Formula  Space group  Functional  Average nearest-neighbor distance at the 6-coordinate Cu site [Å]
Cu2SiSe3  P21/c  HSE06  2.596
Cu3I2ClBr6  C2/m  r2SCAN  2.727
Cu4Ga4SeSTe6  Pm  PBEsol  2.716